DFT results

Calculations on Ti3Ru5B2 (space group P4/mbm) with DFT-r2SCAN yield a formation enthalpy of -0.67 eV atom⁻¹.

Calculations on hexagonal mercury molybdenum sulfide (HgMo₃S₆) (space group P6₃22, No. 182) (temperature: 900, bands: hse06, carriers: holes, doping: 19) with strained cells' stresses (r²SCAN+rVV10) yield a longitudinal modulus used as AMSET input of 58 GPa.

With r²SCAN+rVV10, we obtain for a (101) slab of orthorhombic barium hafnium sulfide (BaHfS₃) (space group Pnma, No. 62) (remark: may be polar) an E_surf of 0.78 J/m2.

With DFT-r2SCAN, we obtain for the (011) surface of Ca2Au5Zn5 (space group Pmmm) an E_surf of 0.95 J/m2.

Calculations on LiCdIn2 (space group P4/mmm) with DFT-r2SCAN yield a formation enthalpy of -0.19 eV atom⁻¹.

With DFT-r2SCAN, we obtain for rock salt SiC(311) an E_surf of 0.98 J/m2. As measured, SiC (hexagonal, P63mc) has a mean surface energy of 3 J/m².

Calculations on cubic Na₆Fe₃(PO₄)₄ (space group I-43d, No. 220) with r²SCAN+U (remark: the magnetic order is undecided) yield a maximum local magnetic moment of 3.37 μ_B, a net magnetization of 0.00 T and an E(lowest non-FM order) − E(FM) of -1 meV per magnetic atom.

With HSE06 with spin-orbit coupling, we obtain for orthorhombic SiSe (space group Cmcm, No. 63) a calculated E_gap of 0.00 eV.

Calculations on trigonal bismuth magnesium oxide (Bi₂MgO₆) (space group P321, No. 150) with DFT-HSE06 yield a calculated E_gap of 1.75 eV. When Bi2MgO6 (trirutile, P42/mnm) is measured, the band gap is 1.61 eV.

With DFT-r2SCAN, we obtain for monoclinic NaGa₄SiP₃ (space group Cm, No. 8) a formation enthalpy of -0.34 eV atom⁻¹.

Calculations on rhombohedral scandium molybdenum boride (ScMo₂B₆) (space group R-3m, No. 166) with DFT-r2SCAN yield a D_calc of 5.97 g/cc, a signed distance to the hull of all other phases (positive above) of 28 meV atom⁻¹, a cohesion energy of 6.46 eV atom⁻¹ and a D(EF) of 0.20 per eV per atom.

Calculations on triclinic MgInGaTe₂Se₂ (space group P1, No. 1) with DFT-HSE06 yield a calculated minimum direct energy gap of 2.07 eV.

Calculations on a (010) slab of orthorhombic (ClF₂)(BF₄) (space group Amm2, No. 38) with r²SCAN+rVV10 yield an E_surf of 0.07 J/m2.

Calculations on rhombohedral lead bismuth telluride (PbBi₂Te₄) (space group R-3m, No. 166) (temperature: 600, bands: hse06, carriers: holes, doping: 19) with r²SCAN's bands fitted to HSE06's (with spin-orbit coupling) yield a SOC-included HSE06 gap of the input bands of 0.28 eV.

With DFT-r2SCAN, we obtain for the (100) surface of GaO (space group I4/mmm) an E_surf of 0.78 J/m2.

Calculations on MgSi8C8 (space group P-6m2) (temperature: 300) with Boltzmann equation in PET-MAD, on a structure that the potential relaxed and DFT didn't yield a mean phonon thermal conductivity κph at room temperature from the Peierls-Boltzmann equation with a learned interatomic potential of 88.92 W/(m K), a lattice thermal conductivity (LTC) along the highest-LTC direction, MLFF-based BTE, 300 K of 117.88 W/(m K), a phonon thermal conductivity κph in the direction where it is lowest, from the Boltzmann equation with an ML potential at room temperature of 30.99 W/(m K), a ratio of κL along the most conductive direction to that along the least conductive at room temperature (Boltzmann transport, ML interatomic potential) of 3.80, a κL,avg (300 K, isotopically pure, BTE, MLIP) of 101.85 W/(m K) and an average phonon linewidth-to-frequency ratio at room temperature from the Boltzmann transport equation with a machine-learned interatomic potential of 0.28 %.

Calculations on tetragonal intermetallic BaLa₅In₂ (space group P4/mmm, No. 123) with DFT-PBEsol yield a calculated E_gap of 0.00 eV.

Calculations on AcCdPO (space group R-3m) with DFT-r2SCAN yield a bulk modulus of 83 GPa.

Calculations on rhombohedral intermetallic La₂RuOs₃ (space group R-3m, No. 166) (gap: HSE06, wavelength: 365, period: 100, width: 30, height: 150) with r²SCAN, with independent particles yield a 365 nm refractive index (RI) of the film of 2.56 and a k (film, λ = 365 nm) of 3.08.

With r²SCAN+rVV10, we obtain for NaGaSb4 (space group F222) a formation enthalpy of -0.15 eV atom⁻¹.

Calculations on orthorhombic iron ruthenium boride (FeRu₅B₁₂) (space group Pmm2, No. 25) with DFT-r2SCAN yield a bulk modulus of 274 GPa.

With r²SCAN+rVV10, we obtain for orthorhombic LiMgPdAgSb₂ (space group Pmm2, No. 25) a 633 nm reflectivity contrast between light polarizations of 4 points and an a* minus b* in the CIE L*a*b* colour space of 39.

With PBEsol+U, we obtain for rhombohedral SrCo(SO₄)₂ (space group R-3, No. 148) a highest Γ-point phonon frequency without LO–TO splitting of 1142 1/cm, a frequency ω of the phonon with the highest infrared intensity of 1070 1/cm, a relative contribution of the strongest band to the total infrared intensity of 52 %, an IR intensity of the strongest mode of 3739 km/mol per formula unit and a total IR intensity per unit volume of 51.29 km/mol per Å³.

With DFT-HSE06, we obtain for tetragonal thallium tin bromide (TlSn₂Br₅) (space group I4/mcm, No. 140) (carriers: holes) a smallest HSE06 direct gap between the top two valence bands near the band edge of 0.04 eV.